First-principles data

Within r2SCAN with independent particles and HSE06's gap, at long wavelengths, Pb2Hg4CdF10 (I4/mmm, tetragonal) (gap: HSE06, wavelength: 589, thickness: 500) is found to have a long-wave refractive index by independent particles of 1.95 and a long-wave birefringence by independent particles of 0.240.

cesium bismuthide (P2_13, cubic) was studied in PBE, where its volume equals 55 Å³/atom.

Within r2SCAN+rVV10, (AsCl3)(AsF3) (Pmn21) is found to have a density of 2.96 g/cm³, an energy above competing phases of 23 meV/atom and a cohesive energy of 3.17 eV/atom.

Within r2SCAN, Pt3CuB (P-62m, hexagonal) is found to have a formation energy of -0.2 eV/atom.

Within r2SCAN, Li5GaPb (R3m, rhombohedral) is found to have a formation energy of -0.3 eV/atom.

Within PBE, RhSn4 (I4_1/amd, tetragonal) is found to have a density of 7.60 g/cm³, an energy above competing phases of 88 meV/atom, a cohesive energy of 3.85 eV/atom and a states at Fermi level of 0.55 per eV per atom.

FeHfF6 (P-1, triclinic) was studied in r2SCAN+U, where its density equals 4.75 g/cm³ and its energy above competing phases equals 15 meV/atom.

Within PBE, Zr6FeGa2 (P-62m, hexagonal) is found to have a magnetic moment of 0.0 μB/atom.

FeOsO4 (P2/c) was studied in r2SCAN+U, where its density equals 8.16 g/cm³.

AgBiP2S6 (R3, rhombohedral) was studied in r2SCAN+rVV10, where its density equals 4.18 g/cm³, its energy above competing phases equals 5 meV/atom and its cohesive energy equals 3.47 eV/atom.

KCa2Pt2 (I4/mmm, tetragonal) was studied in r2SCAN, where its density equals 6.07 g/cm³, its energy above competing phases equals 201 meV/atom, its cohesive energy equals 3.85 eV/atom and its states at Fermi level equals 0.45 per eV per atom.

CaBeVN3 (Cc) was studied in r2SCAN, where its volume equals 11 Å³/atom.

Within r2SCAN, CaEuPt2 (Cmcm, orthorhombic) is found to have a formation energy of -1.0 eV/atom.

Within r2SCAN, LiRhZn2 (Fm-3m) is found to have a volume of 13 Å³/atom.

NaAuBr4 (P-1, triclinic) was studied in HSE06, where its calculated least direct gap equals 2.00 eV.

LaNF (C2/m) was studied in r2SCAN+rVV10, where its bulk modulus equals 119 GPa.

When Cu2ZnGeTe4 (I-42m) is measured, the density is 6.067 g/cm³ (stannite, 300 K, X-ray). Within HSEsol, stannite-type Cu2ZnGeTe4 is found to have a calculated least direct gap of 0.59 eV, a density of 6.07 g/cm³ and an energy above competing phases of -5 meV/atom.

infinite-layer barium cuprate was studied in r2SCAN, where its volume equals 15 Å³/atom.

Within r2SCAN, LaUN2 (R-3m, rhombohedral) is found to have a magnetic moment of 0.0 μB/atom.

Li2Mn(OH)6 (P31c, trigonal) was studied in r2SCAN (remark: the magnetic order is undecided), where its largest atomic moment equals 2.56 μB and its magnetisation equals 0.33 T.

PbCuF6 (P-1) was studied in PBEsol, where its width of the frontier d band equals 0.68 eV, its strongest hopping in the frontier d bands equals 0.067 eV, its dimensions in which the strong hoppings join the ions equals 3 and its spread of the frontier d orbitals' levels equals 0.23 eV.

Within r2SCAN, on the structure from HSEsol, of the electrons alone, at long wavelengths, LuCuS2 (P3m1, trigonal) is found to have a refractive index in r2SCAN of 2.775 and a birefringence in r2SCAN of 0.046.

Within PBE, Na3BiCdO5 (P-1, triclinic) (compare: mixture) is found to have a band gap in PBE of 0.87 eV.

Within r2SCAN+rVV10, niobium oxynitride (P3m1, trigonal) is found to have a magnetic moment of 0.0 μB/atom.